{"compound": "W3P", "space_group": "I-42m", "method": "r2SCAN", "resistivity–mean free path product along the worst axis [×10⁻¹⁶ Ω m²]": 21.5}